Simulation summary

| compound | space group | case | functional | remark | result |
|---|---|---|---|---|---|
| CoPd | - | film, in (0001) orientation,, roughly 8 Å in thickness, a {111} face of the cubic parent, outermost palladium substituted with silver | PBEsol+SOC | - | density of states within about 0.2 eV of the Fermi level 0.629 states/eV per atom; largest spin moment on one atom 1.712 μB; largest orbital moment on one atom, in size 0.100 μB |
| Te | P3121 | (0001) surface, 4.0 Å film | PBEsol+D3(BJ) | doubtful: it includes the strain energy of another functional's geometry | surface energy 0.6 J/m² |